Calculated properties

When BaPtSi3 (I4mm) is calculated with DFT (LDA) (remark: doubtful: it includes the strain energy of another functional's geometry), the E_f is -0.72 eV/atom.
When CdSiAs2 (I-42d) is measured, the formation enthalpy is -74.5 kJ/mol. When chalcopyrite CdSiAs₂ is calculated with DFT (LDA) (remark: doubtful: it includes the strain energy of another functional's geometry), the E_f is -0.09 eV/atom.
When Ga₆AsP₄Sb (P1) is calculated with MACE-MPA-0 (machine-learned potential), the E_f is -0.22 eV/atom.
We ran DFT-HSE06 on Ca4GeSe5 (I4) and found that its E_f is -1.79 eV/atom.
We ran DFT-r2SCAN on Y₅Fe₂ (C2/c) and found that its E_f is 0.21 eV/atom.
When CaMgLaAg (P4mm) is calculated with r²SCAN+SOC, the E_f is -0.19 eV/atom.
We ran MACE-MPA-0 (machine-learned potential) on HfZr₇V₆Fe₆W₄ (R3m) and found that its E_f is -0.10 eV/atom.
We ran AM05 on Hf₂Cu₂Ga (P4/mbm) (remark: doubtful: it includes the strain energy of another functional's geometry) and found that its E_f is -0.28 eV/atom.